Simulation summary

Compound & Symmetry & Case & Functional & Remark & Result \\
\hline
alpha-alumina & R-3c & Ca substitutional on Al complexed with a Cl substitutional on O (CaAl–ClO), charge +2, spin 1, about C1 symmetry, nucleus: O with 4 Al at 1.88 to 2.11 Å and 1 O at 2.13 Å, 7.16 Å from the atom with the most spin & r2SCAN on HSE06 geometries & in a test radical the isotropic part was over 25% off the all-electron value & ¹⁷O isotropic hyperfine coupling constant -38.3 MHz; ¹⁷O dipolar hyperfine coupling T (A∥ = a_iso + 2T) -35.6 MHz \\
monoclinic IGZO & P2/m & Li substitutional on Zn complexed with a Zn antisite on the Ga site (LiZn–ZnGa), Ga and Zn ordered in rows, charge +1, spin 3/2, about C1 symmetry, nucleus: O with 1 Ga at 1.93 Å and 2 Zn at 2.06 to 2.08 Å, 5.87 Å from the atom with the most spin & PBEsol on HSE06 geometries & - & ¹⁷O isotropic hyperfine coupling constant -5.93 MHz; ¹⁷O dipolar hyperfine coupling T (A∥ = a_iso + 2T) -17.3 MHz; CQ(¹⁷O) -2.82 MHz; N↑ − N↓ in the atom's Voronoi cell 0.366 electrons \\
monoclinic zirconia & - & Ti substitutional on Zr complexed with a vacant O site (TiZr–VO), charge 0, spin 1, on the O site with 3 Zr at a mean 2.09 Å, about C1 symmetry, nucleus: O with 3 Zr at 2.06 to 2.12 Å, 3.67 Å from the atom with the most spin & PBEsol on HSE06 geometries & - & ¹⁷O isotropic hyperfine coupling constant -2.40 MHz; ¹⁷O dipolar hyperfine coupling T (A∥ = a_iso + 2T) -0.99 MHz; CQ(¹⁷O) 0.79 MHz; N↑ − N↓ in the atom's Voronoi cell 0.030 electrons \\
α-quartz SiO2 & P3221 & S on O's site next to Sn on Si's site, charge +1, spin 1/2, about C1 symmetry, nucleus: O with 2 Si at 1.58 to 1.63 Å, 3.01 Å from the atom with the most spin & r2SCAN on HSE06 geometries & in a test radical the isotropic part was over 25% off the all-electron value & ¹⁷O isotropic hyperfine coupling constant -3.71 MHz; ¹⁷O dipolar hyperfine coupling T (A∥ = a_iso + 2T) -6.29 MHz \\
ordered Hf0.5Zr0.5O2 & Pc & Ga substitutional on Hf complexed with a Ga substitutional on Hf (GaHf–GaHf), polar orthorhombic phase, Hf and Zr in alternate (001) planes, charge -1, spin 1/2, about C1 symmetry, nucleus: O with 1 Ga at 1.90 Å and 1 Zr at 2.19 Å, with the most spin & DD-PBE0 on HSE06 geometries & this charge is never the stable one & ¹⁷O isotropic hyperfine coupling constant -41.6 MHz; ¹⁷O dipolar hyperfine coupling T (A∥ = a_iso + 2T) -108 MHz; CQ(¹⁷O) -11.0 MHz; N↑ − N↓ in the atom's Voronoi cell 0.690 electrons \\
tetragonal zirconium silicate & I41/amd & P substitutional on Si complexed with a vacant Si site (PSi–VSi), charge 0, spin 1/2, about Cs symmetry, nucleus: O with 1 O at 1.30 Å and 2 Zr at 2.15 to 2.85 Å, with the most spin, mean of 2 alike & DD-PBE0 on HSE06 geometries & - & ¹⁷O isotropic hyperfine coupling constant -43.1 MHz; ¹⁷O dipolar hyperfine coupling T (A∥ = a_iso + 2T) -87.1 MHz; CQ(¹⁷O) -13.6 MHz; N↑ − N↓ in the atom's Voronoi cell 0.500 electrons \\
m-hafnium oxide & - & C substitutional on O complexed with a Lu substitutional on Hf (CO–LuHf), charge 0, spin 1/2, on the O site with 3 Hf at a mean 2.08 Å, about C1 symmetry, nucleus: O with 3 Hf at 2.04 to 2.13 Å, 2.72 Å from the atom with the most spin & PBEsol on HSE06 geometries & - & ¹⁷O isotropic hyperfine coupling constant -7.33 MHz; ¹⁷O dipolar hyperfine coupling T (A∥ = a_iso + 2T) -4.57 MHz; N↑ − N↓ in the atom's Voronoi cell 0.037 electrons \\
magnesium oxide & - & Li substitutional on Mg complexed with a vacant Mg site (LiMg–VMg), charge -1, spin 1, about C2v symmetry, nucleus: O with 6 Mg at 2.08 to 2.14 Å, 2.93 Å from the atom with the most spin, mean of 4 alike & PBEsol on HSE06 geometries & - & ¹⁷O isotropic hyperfine coupling constant -0.41 MHz; ¹⁷O dipolar hyperfine coupling T (A∥ = a_iso + 2T) -2.43 MHz; CQ(¹⁷O) -0.52 MHz; N↑ − N↓ in the atom's Voronoi cell 0.032 electrons \\
HfSiO4 & I41/amd & Al on Si's site next to N on O's site, charge +3, spin 1/2, about C1 symmetry, nucleus: O with 1 Si at 1.63 Å and 2 Hf at 2.14 to 2.22 Å, 3.14 Å from the atom with the most spin & hybrid DFT (HSE06) & - & ¹⁷O isotropic hyperfine coupling constant -1.36 MHz; ¹⁷O dipolar hyperfine coupling T (A∥ = a_iso + 2T) -1.00 MHz; CQ(¹⁷O) -2.43 MHz; EFG asymmetry parameter η 0.77; N↑ − N↓ in the atom's Voronoi cell 0.005 electrons; p-orbital spin population in the atom's PAW sphere 0.004 electrons \\
zinc oxide & - & Pd substitutional on Zn (PdZn), charge +2, spin 1, about C3v symmetry, nucleus: O with 1 Pd at 2.01 Å and 3 Zn at 2.05 Å, 2.01 Å from the atom with the most spin & DD-PBE0 on HSE06 geometries & - & ¹⁷O isotropic hyperfine coupling constant -2.30 MHz; ¹⁷O dipolar hyperfine coupling T (A∥ = a_iso + 2T) 2.41 MHz; CQ(¹⁷O) -5.76 MHz; N↑ − N↓ in the atom's Voronoi cell 0.002 electrons \\
monoclinic gallium oxide & - & Cl substitutional on O complexed with a Li substitutional on Ga (ClO–LiGa), charge +1, spin 1, on the Ga site with 4 O at a mean 1.84 Å and the O site with 3 Ga at a mean 1.91 Å, about Cs symmetry, nucleus: O with 1 Li at 1.84 Å and 2 Ga at 1.89 to 1.99 Å, with the most spin, mean of 2 alike & PBEsol on HSE06 geometries & - & ¹⁷O isotropic hyperfine coupling constant -16.9 MHz; ¹⁷O dipolar hyperfine coupling T (A∥ = a_iso + 2T) -46.1 MHz; CQ(¹⁷O) -7.57 MHz; N↑ − N↓ in the atom's Voronoi cell 0.603 electrons \\
rutile germanium dioxide & P42/mnm & As substitutional on Ge complexed with a F substitutional on O (AsGe–FO), charge +1, spin 1/2, about Cs symmetry, nucleus: O with 3 Ge at 1.87 to 1.91 Å, 4.33 Å from the atom with the most spin, mean of 2 alike & r2SCAN on HSE06 geometries & this charge is never the stable one; in a test radical the isotropic part was over 25% off the all-electron value & ¹⁷O isotropic hyperfine coupling constant -16.2 MHz; ¹⁷O dipolar hyperfine coupling T (A∥ = a_iso + 2T) -1.86 MHz \\
cassiterite (tin dioxide) & - & N substitutional on O complexed with a Zn substitutional on Sn (NO–ZnSn), charge -2, spin 1/2, about C2v symmetry, nucleus: O with 3 Sn at 2.06 to 2.09 Å, 2.96 Å from the atom with the most spin, mean of 4 alike & hybrid DFT (HSE06) & - & ¹⁷O isotropic hyperfine coupling constant -3.04 MHz; ¹⁷O dipolar hyperfine coupling T (A∥ = a_iso + 2T) -2.12 MHz; CQ(¹⁷O) 6.51 MHz; EFG asymmetry parameter η 0.02; N↑ − N↓ in the atom's Voronoi cell 0.011 electrons; p-orbital spin population in the atom's PAW sphere 0.008 electrons \\